A neutral Be atom on In's site in InP(001)-(2×2), H-covered (one H on each dimer, 1.39 nm² cell) was studied in r2SCAN+rVV10 (remark: this method missed its lab check; a carrier lies partly on the slab's underside; may include the trapping of the dopant's carrier), where its segregation energy from the tenth atomic layer to the second atomic layer (negative if favourable) equals 0.03 eV, its segregation energy from the tenth atomic layer to the fourth atomic layer (negative if favourable) equals -0.38 eV, its segregation energy from the tenth atomic layer to the sixth atomic layer (negative if favourable) equals -0.04 eV and its segregation energy from the tenth atomic layer to the eighth atomic layer (negative if favourable) equals -0.09 eV.